Formula & Symmetry & System & Theory & Remark & Result \\
\hline
La2Hf3N6 & C2/m & interstitial He & r²SCAN & - & He binding energy (one added atom) -0.37 eV; change in cell volume induced by one extra helium atom 1.1 Å3; difference in total cell magnetic moment (with minus without one interstitial He atom) 0.00 μB \\
Sc$_3$CO$_2$ & Cmcm, No. 63 & - & r²SCAN & - & ΔH$_f$ -2.27 eV/atom \\
NaBiTiO$_4$ & P2$_1$/c, No. 14 & - & r2SCAN+rVV10 & - & crystallographic density D$_x$ 6.22 g/cm3; energy above the lowest-energy combination of other phases 19 meV/atom; cohesion energy 5.21 eV/atom \\
TcTe$_7$S$_4$O$_{28}$ & P1, No. 1 & - & r2SCAN+rVV10 & - & bulk modulus K 37 GPa \\
LiCaB$_9$ & P4/mmm, No. 123 & - & r²SCAN & - & cell volume per atom 9.9 Å^3/atom \\
ZrTiC2 & R-3m & - & r²SCAN & - & ΔH$_f$ -0.93 eV/atom \\
CoGeSb & P2$_1$/c, No. 14 & - & r²SCAN & - & bulk modulus K 110 GPa \\
Tl$_4$Sr$_3$O$_5$ & P2$_1$/m, No. 11 & - & the study of doping limits (r2SCAN+rVV10, against HSE06's band edges) & - & p-type pinning energy relative to the VBM 0.57 eV; n-type doping limit (E$_{CBM}$ − E$_F$) 0.68 eV; lesser of the p-type doping limit above E$_V$ and the n-type doping limit below E$_C$ 0.57 eV \\
NdPaO$_4$ & P4/mmm, No. 123 & - & r²SCAN & - & shear modulus G 76 GPa; tensile modulus 198 GPa \\
LiSb(PO$_4$)$_2$ & C2/m, No. 12 & - & r²SCAN & - & mean surface energy of the equilibrium morphology 0.56 J/m2; Wulff area ratio A$_{hkl}$/A$_{total}$ for the dominant form 41 %; particle flatness (Wulff model) 2.63; elongation of the Wulff shape 1.07; particle sphericity from the Wulff construction 0.75; formation energy ΔE$_f$ for a 5 nm crystallite -2.058 eV/atom \\
Li$_2$PbGeS$_4$ & I$\bar{4}$2m, No. 121 & temperature: 300 & PET-MAD, anharmonic (SCPH), on a structure that the potential relaxed and DFT didn't & - & anharmonicity score at room temperature for classical nuclei from SCPH with an ML potential 0.28 \\
Ba$_{13}$W$_{10}$O$_{39}$ & R$\bar{3}$m, No. 166 & - & r²SCAN & the magnetic order is undecided & largest atom-resolved magnetic moment 0.41 μB; saturation magnetic polarisation J$_s$ 0.01 T; unsigned degree of spin polarisation at E$_F$ 2 %; E(lowest non-FM order) − E(FM) -3 meV per magnetic atom \\